Computed values

| Formula | Space group | System | Theory | Result | measured |
|---|---|---|---|---|---|
| Hf3OS5 | Cm | - | TASK | TASK-calculated energy separation between the lowest direct gap and the fundamental gap 0.15 eV | - |
| AlSb | F-43m, No. 216 | temperature: 300 | DFT (r2SCAN) | κL along the highest-κ direction at 300 K (r2SCAN, BTE) 61.50 W/m·K; isotope-pure κph at T = 300 K, averaged over directions (BTE, r2SCAN) 65.04 W/m·K; Γ_4ph/Γ_total of heat-carrying phonons at 300 K (r2SCAN, BTE) 23.7 %; Λ50 at 300 K (phonon BTE, r2SCAN) 343.2 nm; lattice contribution to the thermal conductivity along a at 300 K (Boltzmann transport, r2SCAN functional) 61.50 W/m·K; lattice contribution to the thermal conductivity along b at 300 K (Boltzmann transport, r2SCAN meta-GGA) 61.50 W/m·K | thermal conductivity = 0.56 W/(cm K) |